DFT results

Calculations on H interstitial in 1:1:1 (In:Ga:Mg) amorphous In-Ga-Mg oxide (charge +1, as a hydroxyl whose O is bonded to Mg at 2.03 Å, In at 2.17 Å, In at 2.19 Å, with the next O 1.91 Å from H) with r²SCAN (remark: a learned potential made the glass; this method's wavenumbers just missed their lab check) yield a ν_O-H (harmonic) of 3434 cm-1, an O-H bond length of 0.980 Å and a Bader atomic charge of H of 0.61 e.